DFT results

formula  system  functional  remark  avg. ESP at upper-layer atoms minus avg. ESP at lower-layer atoms [mV]
AbBcA BaCcB-stacked bilayer In2S3 (α-In2Se3 structure) with the tetrahedral sides facing outward  εxx = εyy = -2%, atomic planes listed from the bottom, A/B/C for anions and a/b/c for cations  rev-vdW-DF2 with spin-orbit coupling  not checked against measurements; a layer's own planes slip at some shifts, so it may keep its form only by symmetry  12.9